1. beta-cristobalite-type GeO₂ (space group I4̄2d): M11-L optical absorption threshold at 10 per micron 5.181 eV, reflectivity at 589 nm 5.864 %, refractive index at 589 nm 1.639, extinction coefficient at 589 nm 0.000, refractive index at 193 nm 1.884, extinction coefficient at 193 nm 0.461; vs experiment: GeO2 (quartz, P3121): refractive index 1.735